Simulation summary

1. amorphous SiO2 with 4.1 F per nm², etch step (*O)SiF3 + CF2(g) → SiF3-CF2-*O (CF2 inserting into the Si-O back bond; once the site has reacted with 1 HF), at a site with one Si that starts bonded to F at 1.56, F at 1.57, F at 1.57 and O at 1.61 Å, whose 1.61 Å bond breaks, 1.45 nm² cell: HSE06-D3(BJ)//r2SCAN+rVV10 (remark: r2SCAN+rVV10 missed its lab check on barriers; one patch of a glass that a learned potential made; one site of one small amorphous model; the surface is metastable, as it has a lower form) E(TS) − E(adsorbed reactants) 0.61 eV, transition-state energy minus the sum of the isolated reactant energies 0.44 eV, reverse barrier 1.42 eV, overall E$_a$ (max. rise from any state to a later state) 0.61 eV
2. hydroxylated m-HfO$_2$($\bar{1}$11) with 2.3 terminal and 2.3 bridging OH groups per nm², reaction O-H* + O-Hf(NEtMe)3* → (O)2Hf(NEtMe)2* + HNEtMe (later ligand exchange; following O-H* + Hf(NEtMe)4 → O-Hf(NEtMe)3* + HNEtMe; the grafted Hf is bonded to two O of the surface), lateral cell area of 1.31 nm²: RPBE//r2SCAN+rVV10 (remark: r2SCAN+rVV10 missed its lab check on barriers; a higher saddle may lie on the way) E$_a$ 0.92 eV, reverse barrier from the adsorbed products 0.62 eV, E$_a$,overall incl. desorption (largest energy increase from any state to a later one) 0.92 eV
3. stepped Cl-covered Si(001)-(2×1) with SB steps of the rebonded type, reaction GeH4(g) + Cl* → H* + GeH3Cl(g) (exchange with a surface group; the two bonds swap partners) at a surface Si atom that is rebonded to a step, lateral cell area of 4.73 nm²: rev-vdW-DF2//r2SCAN+rVV10 (remark: not checked against measurements) surface reaction barrier from the adsorbed reactant, E$_{act}$ 1.50 eV, ΔE‡ measured from the infinitely separated reactants 1.28 eV, reverse barrier from the adsorbed products 1.15 eV, E$_a$,overall incl. desorption (largest energy increase from any state to a later one) 1.50 eV
4. amorphous Si$_3$N$_4$ with 4.3×10¹⁴ cm⁻² NH$_2$ and 4.3×10¹⁴ cm⁻² NH, reaction N-H* + SiMe2(NMe2)2 → N-SiMe2(NMe2)* + HNMe2 (SiMe2(NMe2)2 = bis(dimethylamino)dimethylsilane), slab cell with a surface area of 1.16 nm²: rev-vdW-DF2//r2SCAN+rVV10 (remark: r2SCAN+rVV10 missed its lab check on barriers; its edge-sharing tetrahedra may be unusually reactive; one patch of a glass that a learned potential made; the slab has a lower form) E$_{TS}$ − E$_{IS}$, with the adsorbed state as initial state (IS) 1.38 eV, transition-state level, with the zero of energy at the separated reactants 0.72 eV
5. hydroxylated α-Al2O3(0001), with 15.3 bridging OH per nm², reaction O-H* + SiMe3(NC4H8) → O-SiMe3* + pyrrolidine (first ligand exchange), 1.37 nm² cell: r2SCAN+rVV10 (remark: this method missed its lab check on barriers) surface reaction barrier from the adsorbed reactant, E$_{act}$ 2.03 eV, ΔE‡ measured from the infinitely separated reactants 1.13 eV, reverse barrier from the adsorbed products 2.06 eV, E$_a$,overall incl. desorption (largest energy increase from any state to a later one) 2.03 eV
6. otherwise clean Si(001) 2×1 surface with one Ge atom in the nearest equivalent outermost-layer site not bonded to the site, reaction Cl* + H* → HCl(g) (recombinative desorption) at the two atoms of one dimer (Si-Cl and Si-H), lateral cell area of 2.36 nm²: RPBE//r2SCAN+rVV10 (remark: r2SCAN+rVV10 missed its lab check on barriers; a lower path may exist; no saddle was found) E$_a$ 2.29 eV
7. monolayer MoS2, with one top S in 16 missing, etch step SF6(g) → F (on 3 Mo) + SF5 (near the surface, with no covalent bond to it), where the SF5 is held as an anion (SF6 breaking its S-F bond), 1.40 nm² cell: r2SCAN+rVV10 (remark: not checked against measurements) E(TS) − E(adsorbed reactants) 0.91 eV, transition-state energy minus the sum of the isolated reactant energies 0.61 eV, reverse barrier 1.67 eV, overall E$_a$ (max. rise from any state to a later state) 0.91 eV